crystal & symmetry & system & theory & result \\
\hline
hexagonal AuNaTe & P6_3/mmc, no. 194 & -1% uniaxial strain along [0001] & MACE-MPA-0 (machine-learned potential) & strain energy per atom 0.207 meV/atom; σ_uniaxial (tensile > 0) -0.237 GPa \\
monoclinic ordered In0.5Ga0.5Se0.75Te0.25 & Cm, no. 8 & +3% biaxial strain in the (100) plane, other dimensions held & PBE+D3(BJ) & strain energy per atom 13.66 meV/atom; average in-plane normal stress (+ tensile, − compressive) 2.421 GPa \\
PbCd2SSe2 & P-3m1 & +2.4% biaxial strain in the (0001) plane & DFT (PBE) & strain energy per atom 7.629 meV/atom; average in-plane normal stress (+ tensile, − compressive) 2.027 GPa \\
monoclinic ordered In0.5Ga0.5P & Cm, no. 8 & +0.5% biaxial strain in the (001) plane & DFT (PBEsol) & strain energy per atom 0.412 meV/atom; average in-plane normal stress (+ tensile, − compressive) 0.643 GPa \\
rhombohedral MoTi2ZrN4 & R3m, no. 160 & +1.12% shear strain between [0001] and [1-100] & PET-MAD-S 1.6 (machine-learned potential) & strain energy per atom 0.666 meV/atom; shear stress τ 1.928 GPa \\
HfZrTi2O8 & Cm & +2.25% shear strain between [010] and [100] & r2SCAN meta-GGA & strain energy per atom 0.813 meV/atom; shear stress τ 0.856 GPa \\
Be3ZnO4 & Amm2 & +2.25% uniaxial strain along [010] & MACE-MPA-0 (machine-learned potential) & strain energy per atom 2.931 meV/atom; σ_uniaxial (tensile > 0) 4.854 GPa \\
Si2N2O & Cmc21 & -1% biaxial strain in the (001) plane & DFT-LDA & strain energy per atom 2.406 meV/atom; average in-plane normal stress (+ tensile, − compressive) -3.124 GPa \\